Calculated properties

orthorhombic Pd-Ga compound Pd$_5$Ga$_3$ [Pbam, No. 55], (201) facet
functional: RPBE
adsorption energy of intact O$_2$ (RPBE): -0.66 eV

orthorhombic NaCu$_2$O$_2$ (sodium copper oxide) [Pnma, No. 62], (001) facet
functional: RPBE
adsorption energy of intact O$_2$ (RPBE): -0.34 eV